DFT results

SnHfO3 [R3m] by DFT (PBEsol) → birefringence (extraordinary less ordinary index) -0.083
LiYOS [P4/nmm] by DFT (PBEsol) → birefringence (extraordinary less ordinary index) -0.109
CaHfO₃ [R3c] by DFT (PBEsol) (remark: doubtful) → birefringence (extraordinary less ordinary index) -0.038
ilmenite-type MgSnO₃ [R3̄] by DFT (PBEsol) (remark: doubtful: two programs disagree under PBEsol) → birefringence (extraordinary less ordinary index) -0.098
Ca2CdTe3 [P-3m1], on the lattice of Ca2MgTe3 by DFT (PBEsol) (remark: doubtful: two programs disagree under PBEsol) → birefringence (extraordinary less ordinary index) -0.046
NbGaF₆ [P312] by DFT (PBEsol) (remark: doubtful) → birefringence (extraordinary less ordinary index) 0.056
Mg3Ga2O6 [R3m] by DFT (PBEsol) → birefringence (extraordinary less ordinary index) -0.061
Rb₂AgRhF₆ [Fm3̄m], lattice fixed to that of Cs₂AgRhF₆ by DFT (PBEsol) → birefringence (extraordinary less ordinary index) 0.000
BTe [R3̄m] by r²SCAN+D3(BJ) → birefringence (extraordinary less ordinary index) -0.864
RbKLiRhH₆ [P3m1] by DFT (r2SCAN) (remark: doubtful: two programs disagree under PBEsol) → birefringence (extraordinary less ordinary index) 0.057
ScGa₅N₆ [P3m1] by DFT (PBEsol) → birefringence (extraordinary less ordinary index) 0.000
YCuOTe [P4/nmm] by DFT (PBEsol) (remark: doubtful: two programs disagree under PBEsol) → birefringence (extraordinary less ordinary index) -0.242